Simulation summary

Calculations on O4TaTl2 (I4/mmm) with r²SCAN (remark: the magnetic order is undecided) yield a largest atomic moment of 0.10 μB, a magnetisation of 0.03 T, a size of the spin polarisation at Fermi level of 5 % and a lead of parallel spins over the best other order of 1 meV per magnetic atom.
In experiments on Fe2O3 (hematite, R-3c), the density is 5200 kg/m³ (293 K). Calculations on Rh2O3(II)-type Fe2O3 (Pbcn) with r2SCAN+U yield a density of 5.38 g/cm³ and an energy above competing phases of 58 meV/atom.